Crystal & Symmetry & Case & Functional & Result \\
\hline
Nb & - & -1% (001) biaxial strain & r2SCAN & N(E) within ~0.2 eV of E_F 1.439 states/eV per atom; mean Fermi velocity ⟨v_F⟩ 5.876 10⁵ m/s; strain energy 2.652 meV atom⁻¹; average in-plane stress (tensile positive) -2.394 GPa \\
Ge7Pb & Pmm2, #25 & [100]–[010] shear strain: +1.5% & PBEsol & N(E) within ~0.2 eV of E_F 0.080 states/eV per atom; strain energy 0.449 meV atom⁻¹; shear stress τ 0.387 GPa \\
AsPTa2 & Imm2, #44 & -1.5% (001) biaxial strain & PBE+SOC & N(E) within ~0.2 eV of E_F 0.121 states/eV per atom \\
GeNbSi3Ti3 & Pm, #6 & +1% axial strain in the [100] direction & PBEsol & N(E) within ~0.2 eV of E_F 0.591 states/eV per atom; strain energy 0.609 meV atom⁻¹; longitudinal stress in uniaxial tension (+) or compression (−) 1.230 GPa \\
Hf2Si4TiZr & Pm, #6 & -0.75% (100) biaxial strain & PBE & N(E) within ~0.2 eV of E_F 0.260 states/eV per atom \\
Hf2TiVN4 & P4mm & - & PBEsol & N(E) within ~0.2 eV of E_F 0.494 states/eV per atom \\
MoCoNiSi3 & R3m & +1.6% biaxial strain in the (0001) plane & r2SCAN & N(E) within ~0.2 eV of E_F 0.752 states/eV per atom \\
HfSi4Ti3 & Pmmm, #47 & +0.5% (001) biaxial strain & PBE & N(E) within ~0.2 eV of E_F 0.582 states/eV per atom; strain energy 0.368 meV atom⁻¹; average in-plane stress (tensile positive) 0.865 GPa \\